Computed values

Calculations on the initial uptake of HfCl4 after the inhibitor aniline (100 Pa; a full layer wherever it stays) on bare C54-TiSi2(001) versus amorphous SiO2 with 4.1 OH per nm² (precursor at 10 Pa) with transition-state theory on optB88-vdW//r²SCAN+rVV10 (no better than guessing on published processes) (remark: r2SCAN+rVV10 missed its lab check on sticking probabilities; first steps on ideal surfaces, not a film's selectivity; one patch of a glass that a learned potential made; the limits are for a further step that takes 1 s or no time; the slab has a lower form; this approach missed its lab check on selectivity; uptake on TiSi2(001) is rough) yield a lower limit of the base-10 logarithm of the rate of uptake on TiSi2(001) relative to that on SiO2 at 150 °C of -37.0, a lower limit of the base-10 logarithm of the rate of uptake on TiSi2(001) relative to that on SiO2 at 250 °C of -33.3, a lower limit of the base-10 logarithm of the rate of uptake on TiSi2(001) relative to that on SiO2 at 350 °C of -30.7, an upper limit of log10 of the uptake rate on TiSi2(001) over that on SiO2 at 150 °C of -20.1, an upper limit of log10 of the uptake rate on TiSi2(001) over that on SiO2 at 250 °C of -17.1 and an upper limit of log10 of the uptake rate on TiSi2(001) over that on SiO2 at 350 °C of -15.0.